Task: estimate the PBEsol ΔSCF on r2SCAN+rVV10 geometries result for an F atom (bonded to C) of intact adsorbed CH2F2 on Ru(0001), with a quarter layer of O in hcp hollows (2×2) (coverage 0.99 per nm²) (remark: not checked against measurements).
Answer: F 1s binding energy shift relative to F bonded to C in gas-phase CH2F2 (work function of the adsorbate-free surface added) -1.00 eV

Task: estimate the r2SCAN ΔSCF result for a F–vacancy defect pair (F_O–V_O) in alpha-quartz GeO2 (charge +1, atom: F with 1 Ge at 1.74 Å, part of the defect) (remark: such values missed their lab check, which had only other elements).
Answer: F 1s core-level shift with respect to F_O in the +1 charge state -1.93 eV, initial-state component of the F 1s XPS chemical shift, referenced to fluorine substituting for oxygen in the +1 charge state -2.14 eV and F 1s XPS shift due to final-state effects (referenced to fluorine substituting for oxygen in the +1 charge state) 0.21 eV

Q: What does r2SCAN ΔSCF on r2SCAN+rVV10 geometries give for an F atom (bonded to C, and to Hf of the surface) of intact adsorbed hexafluoroacetylacetone (enol) on fluorinated (001)-oriented m-HfO2 slab with 7.6 bridge-bonded F atoms per nm² (surface coverage 0.95 nm⁻²) (remark: not checked against measurements; one of several forms of this termination; the surface is metastable, as it has a lower form; at best metastable, as a reacted form is lower)?
A: The core-level F 1s binding-energy shift relative to F bonded to C in gaseous Hhfac, a mean over 3 such atoms is -0.49 eV, the initial-state part of the F 1s shift (relative to F bonded to C in gaseous Hhfac, a mean over 3 such atoms) is 1.09 eV and the final-state (screening) part of the F 1s shift (relative to F bonded to C in gaseous Hhfac, a mean over 3 such atoms) is -1.58 eV.

Q: What does r2SCAN ΔSCF on r2SCAN+rVV10 geometries give for an F atom (bonded to C, and to Si of the surface) of intact adsorbed CHF3 on clean (0001) surface of β-Si3N4 (surface coverage 0.67 nm⁻²) (remark: not checked against measurements; the surface is metastable, as it has a lower form; at best metastable, as a reacted form is lower; less sure, as electrons probably drifted into a level that the hole pulls down)?
A: The F 1s core-level shift (CLS) from the line of F bound to C in gas-phase CHF3 is -0.57 eV and the final-state contribution to the F 1s core-level shift relative to F bonded to C in gas-phase CHF3 is -2.54 eV.